DFT results

Formula  Space group  Case  Theory  Result
AlBN$_{2}$  P3m1, No. 156  +2.25% shear, axes [1$\bar{1}$00] and [11$\bar{2}$0]  PET-MAD-S 1.6 (machine-learned potential)  lowest optical-branch frequency at the BZ center (negative for an imaginary mode) 316.6 cm^-1
HfTe$_{2}$  P$\bar{3}$m1, No. 164  uniaxial [0001] strain of +1.2%  rev-vdW-DF2  lowest optical-branch frequency at the BZ center (negative for an imaginary mode) 90.27 cm^-1
Li$_{4}$NH  I4$_{1}$/a, No. 88  +1% isotropic strain within the (100) plane  DFT (PBEsol)  lowest optical-branch frequency at the BZ center (negative for an imaginary mode) 170.7 cm^-1; orientationally averaged electronic relative permittivity ε$_{r}$,∞ 5.357; long-wavelength index of refraction (isotropic average) 2.314
AlGaP$_{2}$  P3m1, No. 156  -  DFT (PBEsol)  lowest optical-branch frequency at the BZ center (negative for an imaginary mode) 86.80 cm^-1; orientationally averaged electronic relative permittivity ε$_{r}$,∞ 9.444; long-wavelength index of refraction (isotropic average) 3.073